DFT results

NiTe (nickel(II) telluride) [R-3m] by BEEF-vdW (remark: without LO-TO splitting) -> highest optical phonon frequency at Γ 229 1/cm
ordered Ga0.5In0.5S [R3m] by r²SCAN -> average electron effective mass 0.26 m_0
H6Li2O6Pt [P-3] by HSE06+D3 -> theoretical band gap Eg 4.60 eV
As3CsMg4 [P4/mmm] by TPSS -> average electron effective mass 0.34 m_0
ordered Ga0.75Al0.25N [Amm2], -1.5% uniaxial strain along [001] by GGA-PBEsol -> atomic volume 11.1 Å³/atom
SSn6Te5 [P-3m1], -3% biaxial strain in the (10-10) plane by HSE -> theoretical band gap Eg 0.00 eV
O2RbRh [R-3m] by GGA-PBEsol -> directionally averaged long-wavelength refractive index 2.682
As2BiSc6Se3 [C2/m] by AM05 -> atomic volume 21.0 Å³/atom